Computed values

| crystal | symmetry | method | volume per atom [Å³/atom] |
|---|---|---|---|
| orthorhombic RbMgTiF$_{6}$ | Imma, orthorhombic | r2SCAN+U | 15.4 |